According to r²SCAN, monoclinic Ga₂Al₃BN₆ in No. 8 has a me* of 0.32 m_0.
At the PBE level, Li2SbNbO6 in R-3 (+1% uniaxial strain along [11-20]) (remark: doubtful) shows a me* of 0.69 m_0.
When SiO2 (amorphous) is measured, the electron mass is 0.5 m_e (film, tunnelling effective mass, thermally grown thin oxide, Fowler-Nordheim tunnelling). According to PBE, SiO2 in C2/c (-2.25% biaxial strain in the (001) plane) has a me* of 0.53 m_0.
At the GFN1-xTB (tight binding) level, a two-dimensional (2D) nanosheet of ordered WS₀.₅Se₁.₅ (+1% in-plane uniaxial strain perpendicular to the shortest lattice vector) shows a me* of 0.45 m_0.
At the PBEsol level, Ba2ZrTiO6 in Pmm2 (+1.5% uniaxial strain along [001]) shows a me* of 0.71 m_0.
According to PBE, tetragonal Ba₂CaWO₆ in No. 87 has a me* of 0.84 m_0.
According to BLYP, tetragonal NaAuRe₂O₈ in No. 82 has a me* of 0.75 m_0.
According to LDA, trigonal Ga₄Al₂P₃As₃ in No. 156 has a me* of 0.11 m_0.